Computed values

ScCuBa₂O₄ [No. 123]
functional: HSE06 hybrid DFT
calculated smallest direct gap: 3.53 eV

(0001)-oriented GaAuZr surface [No. 187]
functional: r²SCAN+rVV10
ΔE_H* (functional used in this run): -0.72 eV